Simulation summary

Task: estimate the PBEsol+DMFT result for the point defect Mn_Fe (site 1 of 2) in Sr2LaFe3O9 (space group P-3m1) (sublattice concentration 1/9).
Answer: maximum long-time d-shell magnetic moment in the paramagnetic phase 4.016 Bohr magnetons and max. instantaneous d moment 4.139 Bohr magnetons

Q: What does HSE give for Ti4MoBi(010) (space group C2/m) (6.8 Å thin film) (remark: doubtful: it includes the strain energy of another functional's geometry)?
A: The surface formation energy is 2.0 J m⁻².

Task: estimate the SG4 result for ZnMg3S4 (space group Fmm2).
Answer: calculated energy gap 3.0 eV

Task: estimate the r²SCAN result for the neutral point defect Li_i in Cs3MnH5 (space group I4/mcm) (calculated in a cell of 36 atoms).
Answer: maximum host-atom displacement Δr_max 1.246 Å

Task: estimate the r²SCAN result for CdZnS2(010) (space group Pmc2_1) (20.6 Å thin film).
Answer: surface formation energy 0.5 J m⁻²

Task: estimate the r²SCAN result for a 2D slab of NiBi2F8.
Answer: lattice constant a 3.490 Å, lattice constant b 19.31 Å and thickness d from the bottommost to the topmost atom 2.827 Å

Q: What does HSE give for UCuBi2 (space group P4/nmm) (remark: not the ground state)?
A: The calculated energy gap is 0.0 eV.

Q: What does r²SCAN give for Fe3Pt2Ni (space group C2/m)?
A: The min. optical phonon freq. at Γ (imag. as negative) is 62.22 1/cm.

Task: estimate the r²SCAN result for the point defect Sc_Ca in CaIrFeGe2 (space group I-4m2) (sublattice concentration 1/5).
Answer: D(E) averaged from about 0.4 eV below to about 0.4 eV above EF 0.589 states/eV per atom, spin polarisation near the Fermi level -10.79 %, net spin magnetic moment per cell 14.42 Bohr magnetons and maximum local spin moment 2.865 Bohr magnetons

Q: What does r²SCAN+rVV10 give for FeNi6 (space group R-3)?
A: The magnetization M is 1.0 μ_B/atom.

Task: estimate the HSE12s+SOC result for ScZrZn2(110) (space group Fm-3m) (9.3 Å thin film).
Answer: calculated energy gap 0.0 eV

Q: What does r²SCAN+SOC give for Ti2Ta2NbRu5 (space group P4/mmm)?
A: The V/N is 15 Å3/atom.

Q: What does r²SCAN+SOC give for IrPd5(11-20) (space group P-6m2) (8.2 Å thin film) (remark: doubtful: it includes the strain energy of another functional's geometry)?
A: The surface formation energy is 1.9 J m⁻².

Q: What does HSE give for the neutral point defect Se_i in Y2MnSe4 (space group Fd-3m) (calculated in a cell of 28 atoms)?
A: The calculated largest energy gap near the Fermi level is 1.462 eV, the calculated highest occupied to lowest unoccupied eigenvalue gap is 1.462 eV, the net spin magnetic moment per cell is 20 Bohr magnetons and the maximum local spin moment is 4.581 Bohr magnetons.

Q: What does HSE give for the point defect Ta_Nb in La2NbO5 (space group I4/m) (sublattice concentration 1/4)?
A: The lattice constant a is 8.968 Å, the lattice parameter c is 6.179 Å, the avg. dopant–NN distance (4 neighbors) is 1.924 Å and the volume change per atom is 0.105 %.

Q: What does DFT-LDA give for LiVF4 (space group Cmmm) (remark: doubtful: it includes the strain energy of another functional's geometry)?
A: The E_f is -3.0 eV per atom.

Q: What does MACE-MPA-0 (machine-learned potential) give for HfUN2 (space group P4/mmm)?
A: The V/N is 13 Å3/atom.

Task: estimate the r²SCAN+D3(BJ) result for NaLiSeO4 (space group I-4) (remark: doubtful: it includes the strain energy of another functional's geometry).
Answer: E_f -1.6 eV per atom

Q: What does HSE give for K3VO4(100) (space group I-42m) (8.3 Å thin film)?
A: The calculated energy gap is 3.9 eV.

Task: estimate the r²SCAN result for the point defect N_O in K3FeO2 (space group P4_12_12) (sublattice concentration 1/8).
Answer: net spin magnetic moment per cell 13 Bohr magnetons and maximum local spin moment 2.872 Bohr magnetons

Q: What does GGA-PBEsol give for FeCoSi (space group Pnma)?
A: The D(E) averaged from about 0.4 eV below to about 0.4 eV above EF is 1.123 states/eV per atom, the spin polarisation near the Fermi level is -29.26 % and the maximum local spin moment is 1.510 Bohr magnetons.

Q: What does r²SCAN give for the neutral point defect Ca_Co in Ca2CoNi3P4 (space group P-4m2) (calculated in a cell of 40 atoms)?
A: The mean outward displacement of first-shell atoms from the defect site is 0.271 Å and the maximum host-atom displacement Δr_max is 0.271 Å.

Task: estimate the WC result for the point defect Sb_Te in Pb6S5Te (space group P2/m) (sublattice concentration 1/4) (remark: doubtful: it includes the strain energy of another functional's geometry).
Answer: energy of substitution 1.2 eV

Q: What does vdW-DF2 give for the point defect Te_I (1-fold site) in RbC2N2I3 (space group Pmmn) (sublattice concentration 1/12) (remark: doubtful: it includes the strain energy of another functional's geometry)?
A: The energy of substitution is 1.1 eV.